{"compound": "Zr₃PdC (zirconium palladium carbide)", "space_group": "Cmcm, No. 63", "method": "r²SCAN", "C11 [GPa]": 261, "C12 [GPa]": 112, "C13 [GPa]": 92.9, "C22 [GPa]": 212, "C23 [GPa]": 97.5, "C33 [GPa]": 269}